| Formula | Functional | Remark | Result |
|---|---|---|---|
| HfSiS(001)/LiC(011) interface | r2SCAN+rVV10 | this method failed a lab check: work of separation | W_sep 0.472 J m⁻² |
| Xe(111)/HfO2(010) (Pbca) interface | r2SCAN+rVV10 | - | W_sep 0.244 J m⁻²; closest atomic contact across the interface 3.36 Å; interface dipole potential -0.593 eV |